With r2SCAN with HSE06 band edges, we obtain for TiIr in contact with GaN(10-10) (remark: this method failed its lab check) a φ_Bn of 0.59 eV and a φ_Bp of 2.56 eV.

Calculations on Pt5Ga3 in contact with Si(111) with DFT (r2SCAN) yield a specific interfacial energy of -0.45 J m-2.

With r2SCAN with HSE06 band edges, we obtain for Pt2Si in contact with Ge(001) a φ_Bn of 0.68 eV and a φ_Bp of -0.03 eV.

With DFT (r2SCAN), we obtain for Zn_Ga at the ErAs(001)/GaAs(001) interface with As termination (areal density 1.56 × 10¹⁴ cm⁻²) (remark: the Fermi level reaches a band edge; an idealized interface; this method failed its lab check on Si and Ge) a change in electron barrier height upon doping of -0.02 eV.

Calculations on largely disordered LaZr/amorphous ZrO2 with DFT (r2SCAN) (remark: a learned potential made the glass; this method failed its lab check) yield an effective work function of the metal on the dielectric of 3.564 eV.

With DFT (r2SCAN), we obtain for the Ge/Si(110) heterojunction with N on an interfacial Ge or Si site (areal density 1.59 × 10¹⁴ cm⁻²) (remark: another sort of site lies lower) an energy of an interstitial in bulk Si relative to the main interface site of -0.25 eV, an energy change on moving the impurity from the main interface site to a substitutional site in the silicon interior of 0.17 eV, a substitutional impurity energy in the fifth atomic plane of silicon, referenced to the principal interfacial site of 0.17 eV, a solute energy relative to the main interface site (Si site, third atomic layer on the Si side) of 0.16 eV, an interfacial interstitial energy relative to the main interface site of -0.27 eV and a solute energy relative to the main interface site (Si site, second atomic layer on the Si side) of 0.10 eV.

Calculations on monoclinic LuNbO4(110) grown on orthorhombic BiTaO4(100) with r2SCAN+rVV10 yield an ideal work of separation of 1.42 J m-2, a closest atomic contact across the interface of 2.22 Å and an interface dipole of -0.66 eV.

Calculations on Mo(100)/arsenene monolayer with r2SCAN+rVV10 (remark: the sheet didn't stay whole) yield an unrelaxed W_sep of 5.253 J m-2, an interfacial spacing of 1.666 Å, a contact work function of 3.913 eV and a ΔE_vac on adding the sheet of 0.279 eV.

When CuAlS2 (chalcopyrite) is measured, the band gap is 3.5 eV (approximate). Calculations on tetragonal copper aluminium disulphide (I-42d) with hybrid DFT (HSE06) yield an electronic band gap calculated with SOC of 3.13 eV.

Calculations on TiO2(110) [P42/mnm] grown on rhombohedral GeTe(11-20) with r2SCAN+rVV10 yield an ideal work of separation of 0.36 J m-2, a closest atomic contact across the interface of 1.91 Å and an interface dipole of 0.28 eV.

With r2SCAN+rVV10, we obtain for trigonal Ni2In3(10-10) grown on orthorhombic NiGe(011) an ideal work of separation of 2.57 J m-2, a closest atomic contact across the interface of 2.18 Å and a work function difference (Ni2In3 minus NiGe) of -0.49 eV.

With DFT (r2SCAN), we obtain for Pt(001) contact on GaN(0001) with Ga replaced by Mg at the interface (areal density 1.42 × 10¹⁴ cm⁻²) (remark: the cell has a built-in field; a lone dopant may differ; an idealized interface; this method failed its lab check on Si and Ge) an n-type Schottky barrier height of 1.81 eV and a p-type Schottky barrier height of 0.54 eV.

Calculations on P-4m2 InGaAs2(100) [zincblende (110)] on P-4m2 AlInAs2(100) [zincblende (110)] with hybrid DFT (HSE06) (remark: not checked against measurements) yield a VBO (InGaAs2 − AlInAs2) of 0.25 eV and a CBO (InGaAs2 − AlInAs2) of -0.58 eV.

With DFT (r2SCAN), we obtain for largely disordered LuRh/amorphous HfSiO4 (remark: a learned potential made the glass) a vacuum work function of the electrode cleaved from the insulator of 2.997 eV and a rigid work of separation of 3.068 J m-2.

With r2SCAN+rVV10 with HSE06 band edges, we obtain for P-3m1 Ge2Sb2Te5(0001) on R-3m KPrS2(0001) (remark: 4f levels left out) a VBO (Ge2Sb2Te5 − KPrS2) of -0.24 eV and a CBO (Ge2Sb2Te5 − KPrS2) of -2.99 eV.

With hybrid DFT (HSE06), we obtain for Ge substituting for Al, Ga or In at the In0.5Al0.5P/In0.5Ga0.5P(001) interface (areal density 1.55 × 10¹⁴ cm⁻²) an energy for In-site substitution in the In0.5Ga0.5P interior with respect to the main interfacial site of 0.00 eV, an energy for In-site substitution in the second In0.5Ga0.5P atomic layer with respect to the main interfacial site of 0.00 eV, an energy change on moving the impurity from the main interface site to the In site in the first atomic layer of In0.5Al0.5P of 0.01 eV and an energy for In-site substitution in the In0.5Al0.5P interior with respect to the main interfacial site of 0.01 eV.

With r2SCAN+rVV10, we obtain for orthorhombic Ag2GeS3(100) grown on rhombohedral BaTiF6(11-20) an ideal work of separation of 0.20 J m-2, a closest atomic contact across the interface of 2.72 Å and an interface dipole of 0.05 eV.

Calculations on Fd-3m ZrMo2(100) on Amm2 BaTiO3(010) with r2SCAN+rVV10 with HSE06 band edges (remark: this method failed a lab check: a barrier's change between two metals on one substrate) yield a φ_Bn of 0.14 eV and a φ_Bp of 3.38 eV.

Calculations on P-1 Mg2V2O7(001) on P3121 Te(10-10) with r2SCAN+rVV10 with HSE06 band edges yield a VBO (Mg2V2O7 − Te) of -3.55 eV and a CBO (Mg2V2O7 − Te) of 0.26 eV.

Calculations on orthorhombic In4Se3(010) grown on orthorhombic Ag2SeO4(011) with r2SCAN+rVV10 yield an ideal work of separation of 0.53 J m-2, a closest atomic contact across the interface of 2.40 Å and an interface dipole of -0.39 eV.

Calculations on the interface of In0.3125Ga0.6875As0.5625P0.4375 with In0.25Al0.5625Ga0.1875P, strained to GaAs (001) with HSE06 with spin–orbit coupling yield a CBO (In0.25Al0.5625Ga0.1875P − In0.3125Ga0.6875As0.5625P0.4375) of 0.039 eV, a VBO (In0.3125Ga0.6875As0.5625P0.4375 − In0.25Al0.5625Ga0.1875P) of 0.592 eV, a calculated energy gap of In0.3125Ga0.6875As0.5625P0.4375 of 1.385 eV and a calculated energy gap of In0.25Al0.5625Ga0.1875P of 2.016 eV.

With r2SCAN with HSE06 band edges, we obtain for TaSi2 on Si(111), with segregated Zn (remark: this method failed its lab check) a φ_Bn of 0.60 eV and a φ_Bp of 0.52 eV.

With r2SCAN+rVV10, we obtain for Co(0001) on Sc2O3(110) (bixbyite structure) an interfacial separation of 1.80 Å.

Calculations on Hf2Pd in contact with Si(111) with r2SCAN with HSE06 band edges (remark: this method failed its lab check) yield a φ_Bn of 0.30 eV and a φ_Bp of 0.82 eV.

Calculations on cubic TiN(100) grown on hexagonal BN(0001) with r2SCAN+rVV10 (remark: this method failed a lab check: work of separation) yield an ideal work of separation of 0.47 J m-2.

With DFT (r2SCAN), we obtain for Ti2AlN on SiGe(110) a specific interfacial energy of -0.11 J m-2.

With r2SCAN+rVV10, we obtain for Os(0001) on a B-ended W2B(001) substrate an ideal work of separation of 4.92 J m-2, a W_ad (capped at 2γ_metal) of 4.92 J m-2, a contact angle θ of 69 ° and an interfacial separation of 1.60 Å.

Calculations on RhSi in contact with Si(111), with W segregation with DFT (r2SCAN) yield a specific interfacial energy of 1.09 J m-2.

Calculations on Fd-3m Ge(110) on P3121 Se(10-10) with r2SCAN+rVV10 with HSE06 band edges yield a VBO (Ge − Se) of 0.38 eV and a CBO (Ge − Se) of -0.52 eV.

With HSE06 with spin–orbit coupling, we obtain for the interface of InAs with Hg0.125Cd0.3125Mg0.5625Se, strained to InAs (110) (remark: this method failed a lab check: barrier for electrons) a CBO (Hg0.125Cd0.3125Mg0.5625Se − InAs) of 0.563 eV.

With dielectric-dependent PBE0, we obtain for amorphous Y0.9La0.1O1.5 on GaN (remark: a learned potential made the glass) a calculated energy gap of the insulator of 5.563 eV.

Calculations on Co3Fe/amorphous HfO2 with DFT (r2SCAN) (remark: a learned potential made the glass; this method failed a lab check: effective work function on HfO₂) yield an effective work function of the metal on the dielectric of 4.334 eV.